{"formula": "a-Si3N4 with 4.3 NH2/nm² and 4.3 NH/nm²", "case": "etch step (*N)SiF3 + HCl(g) → *NH + SiClF3(g) (HCl breaking the last Si-N back bond; once the site has reacted with 2 HF; the site also has a dative bond to *NH2), at the Si that starts bonded to F at 1.61, F at 1.61, F at 1.63, N at 1.73 and N at 2.15 Å, whose 1.73 Å bond breaks, 1.16 nm² cell", "xc": "r2SCAN+rVV10", "remark": "its edge-sharing tetrahedra may be unusually reactive; one patch of a glass that a learned potential made; one site of one small amorphous model; the surface is metastable, as it has a lower form", "interatomic distance between the newly bonded N and H atoms in the product [angstrom]": 1.02}